First-principles data

At the PBE level, LiAgI2O6 (P3) shows a volumetric mass density of 4.565 g/cm^3, a mean NN distance of 1.922 Å, a lattice parameter a of 5.736 Å, a unit-cell edge length c of 5.932 Å, a Li–neighbour distance averaged over the 6 closest atoms of 2.249 Å and an Ag–neighbour distance averaged over the 6 closest atoms of 2.449 Å. At the PBE level, Nb₄CN₃ (Pm-3m) shows a volumetric mass density of 8.103 g/cm^3, a mean NN distance of 2.217 Å, a lattice parameter a of 4.435 Å, a C–neighbour distance averaged over the 6 closest atoms of 2.217 Å and a N–neighbour distance averaged over the 6 closest atoms of 2.217 Å. At the PBEsol level, Al3As2PO12 (C2) shows a volumetric mass density of 3.067 g/cm^3, a mean NN distance of 1.666 Å, a lattice parameter a of 8.644 Å, a length of lattice vector b of 5.063 Å, a unit-cell edge length c of 11.23 Å and a lattice angle β of the conventional cell of 90.34 deg. According to PBE, HfZr7Si8 (C2) has a volumetric mass density of 6.131 g/cm^3, a mean NN distance of 2.593 Å, a lattice parameter a of 8.418 Å, a length of lattice vector b of 9.945 Å, a unit-cell edge length c of 7.539 Å and a lattice angle β of the conventional cell of 116.6 deg.